Simulation summary

r2SCAN with semicore states run on In-Ga-Zn oxide (amorphous, 10:1:1 metal atomic ratio), Ga atom (bonded to 5 O at 1.81 to 2.07 Å), defect-free, melt-quenched sample 5 (remark: such values missed their lab check; a learned potential made the glass) finished: quadrupole interaction constant C_Q of the ⁷¹Ga nucleus = -18.8 MHz
r2SCAN with semicore states run on amorphous In-Ga-O with In:Ga = 1:2, Ga atom (bonded to 4 O at 1.81 to 1.91 Å) (the lower in coupling of 2 such), defect-free, melt-quenched sample 4 (remark: such values missed their lab check; a learned potential made the glass) finished: quadrupole interaction constant C_Q of the ⁷¹Ga nucleus = -20.1 MHz